DFT results

At the DFT (PBE) level, TiNbC2 (R-3m, rhombohedral) shows an average DOS within approximately ±0.4 eV of the Fermi level of 0.309 states/eV per atom. At the PBE+D3(BJ) level, Ta3NbS7Se (P3m1, trigonal) (remark: doubtful) shows an average DOS within approximately ±0.4 eV of the Fermi level of 0.651 states/eV per atom. At the PBE+D3(BJ) level, a neutral selenium vacancy (V(Se)) in 1T-titanium(IV) selenide (P-3m1, trigonal) (27-site supercell) shows an average DOS within approximately ±0.4 eV of the Fermi level of 0.410 states/eV per atom. At the DFT (PBE) level, KNaCu2Mo2N4 (P-42m) shows an average DOS within approximately ±0.4 eV of the Fermi level of 0.565 states/eV per atom and a mixing enthalpy with respect to P-4m2 KCuMoN2 and P-4m2 NaCuMoN2 of 13.60 meV/atom. According to LDA (VWN), Co2Ag2Si3Ge (Pm, monoclinic) has an average DOS within approximately ±0.4 eV of the Fermi level of 0.401 states/eV per atom. At the r2SCAN meta-GGA level, a neutral oxygen vacancy (V(O)) (site 2 of 6) in WReO6 (Cmmm, orthorhombic) (24-site supercell) shows an average DOS within approximately ±0.4 eV of the Fermi level of 0.312 states/eV per atom. According to DFT (PBE), W substituting for Zr (14-fold site) in ZrTi2O (Cmmm) (25% W) has an average DOS within approximately ±0.4 eV of the Fermi level of 0.799 states/eV per atom. According to DFT (PBEsol), bcc elemental potassium has an average DOS within approximately ±0.4 eV of the Fermi level of 0.766 states/eV per atom, a free-carrier plasma energy averaged over all directions of 4.281 eV and a ρ × λ (directional average) of 21.30 10⁻¹⁶ Ω m². Experimentally, it has a plasma energy of 3.84 eV (300 K, extrapolated from infrared, Drude fit from infrared). According to DFT (PBEsol), oxygen at the nitrogen position (O(N)) (next to 3 Hf, 2 Ti and 1 Zr) in Hf2ZrTiN4 (P2/m, monoclinic) (doped with 12.5% oxygen) has an average DOS within approximately ±0.4 eV of the Fermi level of 0.332 states/eV per atom. According to DFT (PBE), scandium at the zirconium position (Sc(Zr)) in Hf3Zr2C5 (R-3m, rhombohedral) (doped with 16.7% scandium) has an average DOS within approximately ±0.4 eV of the Fermi level of 0.164 states/eV per atom. According to r²SCAN+rVV10, α-ditantalum carbide has an average DOS within approximately ±0.4 eV of the Fermi level of 0.230 states/eV per atom. According to DFT (PBE), tantalum at the titanium position (Ta(Ti)) in antiperovskite Ti3InC (doped with 16.7% tantalum) has an average DOS within approximately ±0.4 eV of the Fermi level of 0.752 states/eV per atom.